formula & case & theory & remark & result \\
\hline
amorphous SiO2 with 2.1 OSiMe3 and 2.1 OH per nm² & band of the symmetric C-H stretch of CH3 bonded to Si (9 modes per cell), 1.5 nm² cell & r2SCAN+rVV10 & one small patch, and a learned potential made the glass & bond length averaged over the stretching bonds 1.094 Å; Cartesian force constant of the bonded pair projected onto the bond axis 30.0 eV/Å² \\
β-Si$_{3}$N$_{4}$(0001) (NH$_{2}$: 6.0 nm⁻², NH: 6.0 nm⁻²) & band of the antisymmetric N-H stretch of hydrogen-bonded NH2 bonded to Hf and Si (one mode per cell) at the reacting site before the step N-HfCl3* + NH3 → N-HfCl2(NH2)* + HCl (earlier: HfCl4 binds at N-H and loses Cl as HCl), in-plane cell area of 1.5 nm² & r2SCAN+rVV10 & - & bond length averaged over the stretching bonds 1.019 Å; Cartesian force constant of the bonded pair projected onto the bond axis 38.7 eV/Å²; H···N hydrogen-bond length 2.11 Å \\
Si(001)-2×1 without spectator adsorbates & band of the Sn-H stretch of SnH bonded to three Si (one mode per cell) at the reacting site before the step Cl* + H* → HCl(g) (at neighbouring atoms of two dimers in one row (Si-Cl and Sn-H)), in-plane cell area of 2.4 nm² & DFT (PBEsol) & - & bond length averaged over the stretching bonds 1.724 Å \\
hydroxyl-covered (0001) face of alpha-Al$_{2}$O$_{3}$ with 15.3 bridged OH groups/nm² & band of the Mo-F stretch of F bonded to Mo (mixed with the bend of OH bonded to two Al; the lower in wavenumber of 2 such; one mode per cell) at the reacting site before the step O-H* + O-MoF5* → (O)2MoF4* + HF (earlier: MoF6 binds at O-H and loses F as HF), in-plane cell area of 1.4 nm² & rev-vdW-DF2 & - & bond length averaged over the stretching bonds 1.905 Å \\